DFT results

| Compound | Symmetry | System | Functional | Remark | Result |
|---|---|---|---|---|---|
| Al5N2P2Sb | R3m | in the unit cell of Ga5N2P2Sb | optB88-vdW | doubtful | mean density of states in a window of roughly ±0.2 eV centred on E_F 0.203 states/eV per atom |
| Au4NiMg2 | I4/mmm | - | LDA (VWN) | - | mean density of states in a window of roughly ±0.2 eV centred on E_F 0.320 states/eV per atom |
| B19 IrW | - | +1.5% biaxial strain parallel to (100) | optB88-vdW | - | mean density of states in a window of roughly ±0.2 eV centred on E_F 0.685 states/eV per atom; Fermi velocity averaged over the Fermi surface 5.343 10⁵ m/s; energy relative to the unstrained structure 12.82 meV/atom; half-trace of the in-plane stress tensor (compression negative) 8.727 GPa |
| Al4Ga3ZnLa2 | P-4m2 | - | HISS | - | mean density of states in a window of roughly ±0.2 eV centred on E_F 0.336 states/eV per atom |
| Al3Rh2Mo | P4/mmm | - | optPBE-vdW | - | mean density of states in a window of roughly ±0.2 eV centred on E_F 0.735 states/eV per atom |
| GaRu2Ge | Fm-3m | - | DFT-HSE06 | - | mean density of states in a window of roughly ±0.2 eV centred on E_F 0.206 states/eV per atom; Fermi velocity averaged over the Fermi surface 10.47 10⁵ m/s |
| Cu4LaBa | P6/mmm | in the unit cell of BaLaZn4 | DFT-PBEsol | - | mean density of states in a window of roughly ±0.2 eV centred on E_F 0.568 states/eV per atom; direction-averaged Drude plasma frequency 3.638 eV; Drude ħω_p (ab-plane component) 4.237 eV; c-axis unscreened plasma energy 1.951 eV; (ρλ)_avg over directions 18.30 10⁻¹⁶ Ω m²; ab-plane ρ × λ 14.09 10⁻¹⁶ Ω m² |
| PtRu4Ti | F-43m | - | SCAN+rVV10 | - | mean density of states in a window of roughly ±0.2 eV centred on E_F 1.524 states/eV per atom |
| GaNi2Pd | P4/mmm | -0.8% biaxial strain parallel to (110) | MS-PBEl | - | mean density of states in a window of roughly ±0.2 eV centred on E_F 0.512 states/eV per atom; Fermi velocity averaged over the Fermi surface 3.328 10⁵ m/s; spin polarization near the Fermi level -59.08 %; largest local magnetic moment (spin contribution) 0.491 μ_B; energy relative to the unstrained structure 1.868 meV/atom; half-trace of the in-plane stress tensor (compression negative) -2.741 GPa |
| ZnIrFeHf | F-43m | in the unit cell of TiFeIrZn | r²SCAN+rVV10 | - | mean density of states in a window of roughly ±0.2 eV centred on E_F 0.950 states/eV per atom; Fermi velocity averaged over the Fermi surface 2.083 10⁵ m/s; spin polarization near the Fermi level -84.28 %; largest local magnetic moment (spin contribution) 1.371 μ_B |
| ordered Ta0.25Nb0.75 | P2/m | - | optB88-vdW | - | mean density of states in a window of roughly ±0.2 eV centred on E_F 1.551 states/eV per atom; Fermi velocity averaged over the Fermi surface 3.982 10⁵ m/s |
| Sb3AlN3As | Pm | - | DFT-r2SCAN | - | mean density of states in a window of roughly ±0.2 eV centred on E_F 0.227 states/eV per atom |
| Pd3Sc2Mg | P4/mmm | at 10 gigapascals | r²SCAN+SOC | doubtful | mean density of states in a window of roughly ±0.2 eV centred on E_F 0.443 states/eV per atom |
| WNbTa2O6 | R3 | - | DFT-r2SCAN | - | mean density of states in a window of roughly ±0.2 eV centred on E_F 0.598 states/eV per atom |
| V2Cu3Ir3 | P-6m2 | - | DFT-r2SCAN | - | mean density of states in a window of roughly ±0.2 eV centred on E_F 0.617 states/eV per atom |
| Hf2NbCN2 | I4/mmm | - | r²SCAN-L | - | mean density of states in a window of roughly ±0.2 eV centred on E_F 0.289 states/eV per atom |
| Sc2HfCu | P4/mmm | +1% uniaxial strain along [001] | DFT-HSE06 | - | mean density of states in a window of roughly ±0.2 eV centred on E_F 0.906 states/eV per atom; Fermi velocity averaged over the Fermi surface 3.043 10⁵ m/s; energy relative to the unstrained structure 0.782 meV/atom; uniaxial stress (tension positive) 1.041 GPa |
| In3La | I4/mmm | - | DFT-r2SCAN | - | mean density of states in a window of roughly ±0.2 eV centred on E_F 0.679 states/eV per atom; Fermi velocity averaged over the Fermi surface 5.929 10⁵ m/s; direction-averaged Drude plasma frequency 5.278 eV; Drude ħω_p (ab-plane component) 5.109 eV; c-axis unscreened plasma energy 5.602 eV; (ρλ)_avg over directions 12.35 10⁻¹⁶ Ω m² |
| HfCu3S4 | P-43m | - | HISS | - | mean density of states in a window of roughly ±0.2 eV centred on E_F 0.867 states/eV per atom |
| TiW3 | Pm-3n | - | HSEsol | - | mean density of states in a window of roughly ±0.2 eV centred on E_F 0.648 states/eV per atom |
| NiPd4 | I4/mmm | uniaxial strain ε = +2% along [110] | DFT (LDA) | - | mean density of states in a window of roughly ±0.2 eV centred on E_F 1.827 states/eV per atom; spin polarization near the Fermi level -32.06 %; largest local magnetic moment (spin contribution) 0.795 μ_B |
| Hf4InGeN2 | P-6m2 | on the lattice of Hf4InSnN2 | DFT-PBEsol | - | mean density of states in a window of roughly ±0.2 eV centred on E_F 0.371 states/eV per atom |
| CoRh2Mo3 | P-6m2 | at 8 gigapascals | DFT-HSE06 | - | mean density of states in a window of roughly ±0.2 eV centred on E_F 0.720 states/eV per atom; spin polarization near the Fermi level -4.88 % |
| CoGe | Pnma | - | DFT (LDA) | - | mean density of states in a window of roughly ±0.2 eV centred on E_F 0.816 states/eV per atom |